First-principles data

Ba19Ga9N9 (space group C2/m, no. 12); r2SCAN+rVV10; net moment 0.00 μB/atom
AgAsSe (space group Pnma, no. 62); r2SCAN; net moment 0.00 μB/atom
BaVN2 (space group P4/nmm); r2SCAN; net moment 0.00 μB/atom
Ti5Zn2Al (space group P4/mmm, no. 123); r2SCAN (remark: the magnetic order is undecided); net moment 0.11 μB/atom
Mo2AlGe3 (space group P3212, no. 153); r2SCAN; net moment 0.00 μB/atom
Pb8CrZr7O24 (space group Pm-3m, no. 221); r2SCANh; net moment 0.05 μB/atom
Sr11LaFe6Mo6O36 (space group P1); r2SCAN+U; net moment 0.15 μB/atom
Pr7MoNi8Bi8 (space group F-43m, no. 216); HSE06 (remark: 4f moments left out); net moment 0.12 μB/atom